First-principles data

When Hf0.5Zr0.5O2 in the monoclinic P21/c phase (coherent with the (001) plane of the polar phase at -3% biaxial strain, in its own most stable orientation, one SQS supercell (Hf16Zr16O64)) is calculated with DFT-r2SCAN (remark: not checked against measurements), the tr(ε^S)/3 (static, relative) is 17.7, the strain-clamped static relative permittivity normal to the film, longest cell axis out of plane and unique twofold axis in plane is 15.2, the average high-frequency dielectric constant ε∞ is 4.74, the smallest principal component of the clamped static dielectric tensor is 14.9, the intermediate principal clamped static permittivity ε^S is 18.6 and the highest principal static k value at fixed strain is 19.6. We ran r2SCAN+rVV10 on (Al, W)-codoped t-Hf0.5Zr0.5O2 (P42/nmc) with dopants on 12.5% and 6.25% of cation sites, respectively (zero pressure, one Hf13Zr13Al4W2O64 SQS) (remark: this method missed its lab check; the tetragonal cell is distorted, and is tetragonal only on average) and found that its tr(ε^S)/3 (static, relative) is 30.0, its smallest principal component of the clamped static dielectric tensor is 18.4, its intermediate principal clamped static permittivity ε^S is 29.9 and its highest principal static k value at fixed strain is 41.8. When Ge-doped m-Hf0.5Zr0.5O2 (P21/c), 6.25 cat% Ge (coherent with the (001) plane of the polar phase at -1% biaxial strain, in its own most stable orientation, one SQS supercell (Hf15Zr15Ge2O64)) is calculated with DFT-PBEsol (remark: not checked against measurements), the tr(ε^S)/3 (static, relative) is 19.3, the strain-clamped static relative permittivity normal to the film, longest cell axis out of plane and unique twofold axis in plane is 16.2, the average high-frequency dielectric constant ε∞ is 5.15, the smallest principal component of the clamped static dielectric tensor is 16.1, the intermediate principal clamped static permittivity ε^S is 20.6 and the highest principal static k value at fixed strain is 21.2. We ran DFT-PBEsol on gadolinium-doped Hf0.5Zr0.5O2, monoclinic P21/c polymorph, 6.25% cation-site substitution, 1.56% of O sites vacant as compensation (coherent with the (111) plane of the polar phase at +2% biaxial strain, in its own most stable orientation, one SQS supercell (Hf15Zr15Gd2O63)) (remark: not checked against measurements) and found that its tr(ε^S)/3 (static, relative) is 20.3, its static εzz at fixed strain, z along the film normal, the long axis at about 55° and the twofold axis at about 55° to z, and z within the obtuse angle is 20.8, its average high-frequency dielectric constant ε∞ is 5.21, its smallest principal component of the clamped static dielectric tensor is 17.1, its intermediate principal clamped static permittivity ε^S is 21.6 and its highest principal static k value at fixed strain is 22.1. When anatase TiO2 with 1 La for Ti and 1 V for Ti in 8 formula units (lowest arrangement found, stress-free, space group Cm, the ideal anatase cell's axes a ≤ b, single domain at 0 K and fixed strain) is calculated with DFT (LDA) (remark: the same calculation in r2SCAN+rVV10 missed its lab check; functionals disagree over twofold along one direction; functionals give different space groups; the cell is polar, so this may be a frozen ferroelectric's response), the Tr(ε_static)/3 is 43.7, the static dielectric constant along a is 42.6, the static κ along the b axis is 66.4 and the total (ionic + electronic) dielectric constant in the c direction is 22.2. When cadmium-doped Hf0.5Zr0.5O2, monoclinic P21/c polymorph, 6.25% cation-site substitution, 3.12% of O sites vacant as compensation (zero pressure, one Hf15Zr15Cd2O62 SQS) is calculated with DFT (LDA), the tr(ε^S)/3 (static, relative) is 18.0, the smallest principal component of the clamped static dielectric tensor is 15.1, the intermediate principal clamped static permittivity ε^S is 18.9 and the highest principal static k value at fixed strain is 20.0. When the rutile phase of TiO2 ((110) film clamped to the lattice of MoO2, space group Imma, the ideal rutile cell's axes a ≤ b, single domain at 0 K and fixed strain) is calculated with DFT-PBEsol (remark: the same calculation in r2SCAN+rVV10 missed its lab check; undoped rutile TiO2 comes out much too soft), the Tr(ε_static)/3 is 74.6, the zero-frequency dielectric constant for E ⊥ film plane is 82.9, the static dielectric constant along a is 59.8, the static κ along the b axis is 59.8 and the total (ionic + electronic) dielectric constant in the c direction is 104. We ran DFT-PBEsol on ZrO2 in the tetragonal P42/nmc structure with Ga replacing 6.25% of the cations, charge-balanced by vacancies on 1.56% of the O sites (coherent with the (111) plane of the polar phase at -1% biaxial strain, in its own most stable orientation, one SQS supercell (Zr30Ga2O63)) (remark: the same calculation in r2SCAN+rVV10 missed its lab check; functionals disagree widely) and found that its tr(ε^S)/3 (static, relative) is 46.1, its static permittivity normal to the film at fixed strain, with its fourfold axis at about 55° to the film's normal is 55.6, its smallest principal component of the clamped static dielectric tensor is 20.4, its intermediate principal clamped static permittivity ε^S is 45.9 and its highest principal static k value at fixed strain is 72.0. We ran DFT-HSE06 on Zn/Mo co-substituted ZrO2 (monoclinic, P21/c) with cation fractions of 3.12% and 3.12%, respectively (zero pressure, one Zr30ZnMoO64 SQS) and found that its tr(ε^S)/3 (static, relative) is 20.3, its smallest principal component of the clamped static dielectric tensor is 16.9, its intermediate principal clamped static permittivity ε^S is 21.1 and its highest principal static k value at fixed strain is 23.0. When Hf0.5Zr0.5O2 in the tetragonal P42/nmc structure with La replacing 6.25% of the cations, charge-balanced by vacancies on 1.56% of the O sites (coherent with the (001) plane of the polar phase at -1% biaxial strain, in its own most stable orientation, one SQS supercell (Hf15Zr15La2O63)) is calculated with DFT-PBEsol (remark: the same calculation in r2SCAN+rVV10 missed its lab check; the tetragonal cell is distorted, and is tetragonal only on average), the tr(ε^S)/3 (static, relative) is 59.5, the zero-frequency out-of-plane permittivity, strain-clamped, with in-plane fourfold axis is 57.2, the smallest principal component of the clamped static dielectric tensor is 22.6, the intermediate principal clamped static permittivity ε^S is 55.6 and the highest principal static k value at fixed strain is 100.2. When HfO2 in the tetragonal P42/nmc structure with Sr replacing 3.12% of the cations, charge-balanced by vacancies on 1.56% of the O sites (coherent with the (111) plane of the polar phase at +3% biaxial strain, in its own most stable orientation, one SQS supercell (Hf31SrO63)) is calculated with DFT-PBEsol (remark: the same calculation in r2SCAN+rVV10 missed its lab check; the tetragonal cell is distorted, and is tetragonal only on average), the tr(ε^S)/3 (static, relative) is 26.4, the static permittivity normal to the film at fixed strain, with its fourfold axis at about 55° to the film's normal is 22.4, the smallest principal component of the clamped static dielectric tensor is 21.5, the intermediate principal clamped static permittivity ε^S is 26.8 and the highest principal static k value at fixed strain is 31.0. We ran DFT-r2SCAN on Hf0.5Zr0.5O2 in the tetragonal P42/nmc structure with Ba replacing 3.12% of the cations, charge-balanced by vacancies on 1.56% of the O sites (coherent with the (001) plane of the polar phase at -3% biaxial strain, in its own most stable orientation, one SQS supercell (Zr16Hf15BaO63)) (remark: the same calculation in r2SCAN+rVV10 missed its lab check; the tetragonal cell is distorted, and is tetragonal only on average) and found that its tr(ε^S)/3 (static, relative) is 29.0, its through-thickness static dielectric constant κ at constant strain, for a film with its fourfold axis along the normal is 19.8, its smallest principal component of the clamped static dielectric tensor is 19.8, its intermediate principal clamped static permittivity ε^S is 31.1 and its highest principal static k value at fixed strain is 36.2.